According to evGW@r²SCAN, the V_In (q = 0) defect in In2Li2STe3 (space group C2) (calculated in a cell of 32 atoms) has a calculated widest band gap in the vicinity of the Fermi level of 1.452 eV and a calculated occupied-unoccupied gap of 1.452 eV. At the r²SCAN+D3(BJ)-ATM level, Al3PAs2 (space group P63mc) shows a calculated widest band gap in the vicinity of the Fermi level of 2.021 eV and a calculated occupied-unoccupied gap of 2.021 eV.